Calculated properties

Q: What does PET-OMAD-S (machine-learned potential) give for Ga₄PAs₂Bi (Amm2)?
A: The K_0 is 58 GPa.

Q: What does MACE-MPA-0 (machine-learned potential) give for Zn4SbPN6 (Cm)?
A: The K_0 is 140 GPa.

Task: estimate the MACE-MPA-0 (machine-learned potential) result for ZrInAl₂ (I4̄m2).
Answer: K_0 97 GPa

Q: What does PBEsol give for MgSnF6 (Fm-3m)?
A: The K_0 is 79 GPa.

Q: What does PET-OMAD-S (machine-learned potential) give for Nb₃Ru₆In₂Ga (Immm)?
A: The K_0 is 223 GPa.

Task: estimate the PBEsol result for Pb5Se4Te (C2/m).
Answer: K_0 51 GPa

Q: What does PBEsol give for Rb2SiH6 (Fm-3m)?
A: The K_0 is 19 GPa.

Q: What does PET-OMat-S (machine-learned potential) give for MoAu₃ (Pmmn)?
A: The K_0 is 168 GPa.